DFT results

Task: estimate the r2SCAN+D3(BJ) result for Cu2Sb2S5 [C2/m].
Answer: average layer spacing d_avg 8.275 angstrom

Q: What does HSE06+D3 give for Mo2S2SeTe [C2/m]?
A: The average layer spacing d_avg is 6.687 angstrom.

Q: What does HSE06+D3 give for In4Ga2Te3Se3 [Cm]?
A: The average layer spacing d_avg is 8.627 angstrom.

Task: estimate the rVV10 result for AsP [C2/m].
Answer: average layer spacing d_avg 3.905 angstrom

Q: What does r2SCAN+D3(BJ) give for Zr2SSe2Te [Cm]?
A: The average layer spacing d_avg is 6.395 angstrom.

Task: estimate the r2SCAN+D3(BJ) result for HfPt4S4Se6 [C2/m].
Answer: average layer spacing d_avg 5.599 angstrom

Task: estimate the r2SCAN+D3(BJ) result for Ga6Te2Se3S [Cm].
Answer: average layer spacing d_avg 7.260 angstrom

Task: estimate the r2SCAN+D3(BJ) result for the hafnium titanium vanadium selenide HfTiV2Se8 [C2/m].
Answer: average layer spacing d_avg 6.093 angstrom